Compound; Symmetry; Method; Result
V3B8; C2/m, #12; DFT (PBEsol); "theoretical density 4.72 g/cm³; energy relative to competing phases 38 meV/atom; total density of states (TDOS) at EF 0.27 per eV per atom"
Ti2Nb4V4O11; C2/m, #12; r2SCAN+U; "theoretical density 6.07 g/cm³; energy relative to competing phases 90 meV/atom"
La2MgPd; P4/mmm, #123; r2SCAN meta-GGA; "theoretical density 6.03 g/cm³; cohesive energy per atom 3.85 eV per atom; total density of states (TDOS) at EF 0.813 per eV per atom"
Li2VO3; C2/m, #12; r2SCAN+U; "theoretical density 3.65 g/cm³; energy relative to competing phases 26 meV/atom"
LiVRuSi; P4/nmm, #129; r2SCAN meta-GGA; "theoretical density 6.11 g/cm³; energy relative to competing phases 266 meV/atom; cohesive energy per atom 4.59 eV per atom"
ZnWMoN4; R3m, #160; r2SCAN meta-GGA; "theoretical density 9.85 g/cm³; energy relative to competing phases 94 meV/atom; cohesive energy per atom 5.30 eV per atom"
Ta2O3N; Pn-3m, #224; r2SCAN meta-GGA; "theoretical density 11.52 g/cm³; energy relative to competing phases 397 meV/atom; cohesive energy per atom 7.05 eV per atom; total density of states (TDOS) at EF 0.51 per eV per atom"
MgSb2; P21/c; r2SCAN+rVV10; "theoretical density 4.20 g/cm³; energy relative to competing phases 76 meV/atom; cohesive energy per atom 2.67 eV per atom"
SrLa2B15H2; I4/mmm, #139; DFT (PBEsol); "theoretical density 4.31 g/cm³; energy relative to competing phases 13 meV/atom; total density of states (TDOS) at EF 0.09 per eV per atom"
ReTcSe2S2; P-1, #2; vdW-DF-cx; "theoretical density 7.27 g/cm³; energy relative to competing phases 45 meV/atom"
Li14Mg4Cd2ZnSi7Te28; I-4, #82; r2SCAN meta-GGA; "theoretical density 4.10 g/cm³; energy relative to competing phases 2 meV/atom; cohesive energy per atom 3.00 eV per atom"
SrPt2Si; R-3m; r2SCAN meta-GGA; "theoretical density 9.89 g/cm³; energy relative to competing phases 144 meV/atom; cohesive energy per atom 5.36 eV per atom; total density of states (TDOS) at EF 0.42 per eV per atom"
Pt2TlBi3; P-3m1, #164; r2SCAN+rVV10; "theoretical density 13.01 g/cm³; energy relative to competing phases 66 meV/atom; cohesive energy per atom 3.88 eV per atom; total density of states (TDOS) at EF 0.512 per eV per atom"
AgInTeSe; I2_12_12_1, #24; r2SCAN+rVV10; "theoretical density 5.86 g/cm³; energy relative to competing phases 11 meV/atom; cohesive energy per atom 3.16 eV per atom"
CsNdS2; P6_3/mmc, #194; r2SCAN+rVV10; "theoretical density 4.60 g/cm³; energy relative to competing phases -145 meV/atom"
NiPt3S4; P42/m; r2SCAN meta-GGA; "theoretical density 9.68 g/cm³; energy relative to competing phases 18 meV/atom; cohesive energy per atom 4.70 eV per atom"
MoPt2; Immm, #71; r2SCAN meta-GGA; "theoretical density 17.81 g/cm³; energy relative to competing phases -70 meV/atom; cohesive energy per atom 6.03 eV per atom; total density of states (TDOS) at EF 0.60 per eV per atom"
Ba3LaV4O12; Im-3m, #229; r2SCAN meta-GGA; "theoretical density 6.50 g/cm³; energy relative to competing phases 38 meV/atom; cohesive energy per atom 6.20 eV per atom; total density of states (TDOS) at EF 0.27 per eV per atom"
AgZnSbTe4; I-4; r2SCAN meta-GGA; "theoretical density 5.60 g/cm³; energy relative to competing phases 93 meV/atom; cohesive energy per atom 2.42 eV per atom"
BeW6O12; R3, #146; DFT (PBEsol); "theoretical density 9.39 g/cm³; energy relative to competing phases 16 meV/atom"
Ca2CrVO6; P21/c; r2SCAN+U; theoretical density 4.36 g/cm³
Nb12SnGe3; P-1; r2SCAN meta-GGA; "theoretical density 8.37 g/cm³; energy relative to competing phases 73 meV/atom; cohesive energy per atom 6.03 eV per atom; total density of states (TDOS) at EF 0.65 per eV per atom"
Ca3Ga4O9; Cmm2, #35; r2SCAN meta-GGA; "theoretical density 4.24 g/cm³; energy relative to competing phases -5 meV/atom; cohesive energy per atom 5.27 eV per atom"
Y5Pd2Bi; I4/mcm, #140; r2SCAN meta-GGA; "theoretical density 6.84 g/cm³; energy relative to competing phases 4 meV/atom; cohesive energy per atom 4.64 eV per atom; total density of states (TDOS) at EF 0.71 per eV per atom"
ZnSnF6; Fm-3m, #225; r2SCAN meta-GGA; "theoretical density 3.93 g/cm³; energy relative to competing phases 23 meV/atom; cohesive energy per atom 3.88 eV per atom"
Dy3NiAl3Ge2; P-62m, #189; r2SCAN meta-GGA; "theoretical density 7.46 g/cm³; energy relative to competing phases -25 meV/atom; total density of states (TDOS) at EF 0.45 per eV per atom"
Hf2ZrB4P; P-6m2, #187; r2SCAN meta-GGA; "theoretical density 9.11 g/cm³; energy relative to competing phases 134 meV/atom; cohesive energy per atom 6.88 eV per atom; total density of states (TDOS) at EF 0.20 per eV per atom"
Nb4MoGaAl2; Fmmm, #69; r2SCAN meta-GGA; "theoretical density 7.36 g/cm³; energy relative to competing phases 54 meV/atom; cohesive energy per atom 5.48 eV per atom; total density of states (TDOS) at EF 0.63 per eV per atom"
AlPTe4; P-42c, #112; r2SCAN+rVV10; "theoretical density 4.52 g/cm³; energy relative to competing phases 111 meV/atom; cohesive energy per atom 3.00 eV per atom"
Zr2ReCN; P4/nmm, #129; DFT (PBEsol); "theoretical density 10.29 g/cm³; energy relative to competing phases -16 meV/atom; total density of states (TDOS) at EF 0.22 per eV per atom"
Sn3As4; P-43m; r2SCAN meta-GGA; "theoretical density 5.54 g/cm³; energy relative to competing phases 2 meV/atom; cohesive energy per atom 3.10 eV per atom"
ErLuO2(O2); Cm, #8; r2SCAN meta-GGA; "theoretical density 9.18 g/cm³; energy relative to competing phases 15 meV/atom"